Computed values

Task: estimate the PBEsol result for La<sub>3</sub>EuPo<sub>4</sub> in Pm-3m, No. 221 (remark: doubtful).
Answer: energy of mixing from EuPo and LaPo in the Fm-3m structure 10.44 meV/atom